First-principles data

CsCl-type MgPd [Pm$\bar{3}$m, #221] (r2SCAN-optimized geometry) was studied in LAK (remark: the lattice has imaginary phonons at 295 K in one or more functionals), where its mean Fermi velocity equals 9.79 ×10⁵ m/s.
WC-type MoC (r2SCAN-optimized geometry) was studied in LAK, where its mean Fermi velocity equals 6.06 ×10⁵ m/s.
Na3Hg2 [P42/mnm] (r2SCAN structure) was studied in LAK, where its mean Fermi velocity equals 6.15 ×10⁵ m/s.
Within DFT (PBEsol), Ca2 Li1 Si3 [Pnnm, #58] (r2SCAN-optimized geometry with lattice parameters c < a < b) is found to have a mean Fermi velocity of 5.13 ×10⁵ m/s.
Within DFT (r2SCAN), Pd2Al [Pnma] (r2SCAN structure, axes b < a < c) is found to have a mean Fermi velocity of 6.62 ×10⁵ m/s.
Within hybrid DFT (HSE06), Ag4 Sc1 [I4/m, #87] (r2SCAN-optimized geometry) is found to have a mean Fermi velocity of 7.63 ×10⁵ m/s.
Ca1 Li1 Si2 [Pnma, #62] (r2SCAN-relaxed structure, b < a < c) was studied in hybrid DFT (HSE06), where its mean Fermi velocity equals 5.08 ×10⁵ m/s.
I1 Se8 Ta2 [I422, #97] (r2SCAN-optimized geometry) was studied in DFT (PBEsol) (remark: without dispersion, so weakly bound layers or chains may lie too far apart), where its mean Fermi velocity equals 4.90 ×10⁵ m/s.
Within LAK, Bi1 Ca1 Cu1 [P6$_{3}$/mmc, #194] (r2SCAN-optimized geometry) (remark: without dispersion, so weakly bound layers or chains may lie too far apart; its Fermi surface is small, so slight doping could change this greatly; it has a gap, or nearly one, in some functional, so may be no metal) is found to have a mean Fermi velocity of 4.17 ×10⁵ m/s.
In9 K1 Ni2 [P6/mmm, #191] (r2SCAN-optimized geometry) was studied in DFT (PBEsol), where its mean Fermi velocity equals 7.01 ×10⁵ m/s.
Within hybrid DFT (HSE06), Ba3 Li4 Sn8 [C2/m, #12] (r²SCAN geometry, b < c < a setting) is found to have a mean Fermi velocity of 4.87 ×10⁵ m/s.
Within hybrid DFT (HSE06), Al5 Ge5 V2 [Cmcm, #63] (r2SCAN-relaxed structure, a < c < b) is found to have a mean Fermi velocity of 4.85 ×10⁵ m/s.
As2 Cs1 Rh2 [I4/mmm, #139] (r2SCAN-optimized geometry) was studied in LAK, where its mean Fermi velocity equals 6.03 ×10⁵ m/s.
Lu1 Ni1 Pb1 [P$\bar{6}$2m, #189] (r2SCAN-optimized geometry) was studied in hybrid DFT (HSE06), where its mean Fermi velocity equals 6.27 ×10⁵ m/s.
IrGa2 [Cmcm] (r2SCAN structure, axes a < c < b) was studied in DFT (r2SCAN), where its mean Fermi velocity equals 8.81 ×10⁵ m/s.
Within DFT (PBEsol), As7 Ca2 Ni12 [P$\bar{6}$, #174] (r2SCAN-optimized geometry) is found to have a mean Fermi velocity of 2.26 ×10⁵ m/s.
Pd16S7 [I-43m] (r2SCAN structure) was studied in r2SCAN+SOC, where its mean Fermi velocity equals 1.77 ×10⁵ m/s.
SrAg2Si2 [I4/mmm] (r2SCAN structure) was studied in DFT (PBEsol), where its mean Fermi velocity equals 8.74 ×10⁵ m/s.
BaZn2Si2 [I4/mmm] (r2SCAN structure) was studied in DFT (PBEsol), where its mean Fermi velocity equals 8.27 ×10⁵ m/s.
Cu1 Nb4 Si1 [P4/mcc, #124] (r2SCAN-optimized geometry) was studied in DFT (PBEsol), where its mean Fermi velocity equals 2.69 ×10⁵ m/s.
Within DFT (PBEsol), YCoGa5 [P4/mmm] (r2SCAN structure) is found to have a mean Fermi velocity of 7.48 ×10⁵ m/s.
B2 Ge1 Mg2 Rh5 [P4/mbm, #127] (r2SCAN-optimized geometry) was studied in DFT (PBEsol), where its mean Fermi velocity equals 4.63 ×10⁵ m/s.
In1 La2 Rh2 [P4/mbm, #127] (r2SCAN-optimized geometry) was studied in hybrid DFT (HSE06), where its mean Fermi velocity equals 4.60 ×10⁵ m/s.
Within hybrid DFT (HSE06), As2 Cu1 Y1 [P4/nmm, #129] (r2SCAN-optimized geometry) is found to have a mean Fermi velocity of 13.5 ×10⁵ m/s.
Within LAK, Ca1 Cu2 Si2 [I4/mmm, #139] (r2SCAN-optimized geometry) is found to have a mean Fermi velocity of 8.71 ×10⁵ m/s.
Al3 C1 Zr5 [P6$_{3}$/mcm, #193] (r2SCAN-optimized geometry) was studied in r2SCAN+SOC, where its mean Fermi velocity equals 3.87 ×10⁵ m/s.
Within DFT (r2SCAN), Pb5 Rh4 [Fmmm, #69] (r2SCAN-optimized geometry with lattice parameters a < b < c) is found to have a mean Fermi velocity of 4.73 ×10⁵ m/s.
Within DFT (r2SCAN), Al3 Ca1 Pd2 [P6/mmm, #191] (r2SCAN-optimized geometry) is found to have a mean Fermi velocity of 6.52 ×10⁵ m/s.
Within DFT (r2SCAN), Ge1 Sb1 Zr1 [P4/nmm, #129] (r2SCAN-optimized geometry) is found to have a mean Fermi velocity of 7.50 ×10⁵ m/s.
Au1 La1 Sb1 [P6$_{3}$/mmc, #194] (r2SCAN-optimized geometry) was studied in LAK (remark: without dispersion, so weakly bound layers or chains may lie too far apart; its Fermi surface is small, so slight doping could change this greatly), where its mean Fermi velocity equals 4.57 ×10⁵ m/s.
Al1 B2 Ir5 Mg2 [P4/mbm, #127] (r2SCAN-optimized geometry) was studied in DFT (PBEsol), where its mean Fermi velocity equals 6.86 ×10⁵ m/s.
Within LAK, Cu1 Sc1 Si1 [Pnma, #62] (r2SCAN-relaxed structure, b < a < c) is found to have a mean Fermi velocity of 3.18 ×10⁵ m/s.